Computed values

Carbon on a lattice site complexed with nitrogen on a lattice site (CSi–NSi) in diamond cubic silicon (charge 0, C3v symmetry, local vibrational mode: the 2nd highest of 2, 2-fold degenerate) was studied in HSE06 at r2SCAN's lattice, where its ω_harm (64-site cell, 1 k-point) equals 684 cm^-1.
The band of the C-H stretch of CH3 bonded to N (the lower in wavenumber of 2 such; one mode per cell) at the reacting site after the step N-H* + Hf(NEtMe)4 → N-Hf(NEtMe)3* + HNEtMe on NH2-functionalized (101) face of α-cristobalite SiO2 (4.9 groups/nm²) (simulation cell of 1.6 nm²) was studied in r2SCAN+rVV10 (remark: such values missed their lab check in r2SCAN+rVV10; one of several forms of this termination; the product may have lower forms), where its harmonic wavenumber equals 2915 cm^-1, its anharmonic wavenumber ν̃_anh (Morse approximation) equals 2788 cm^-1 and its harmonic frequency with H replaced by D equals 2099 cm^-1.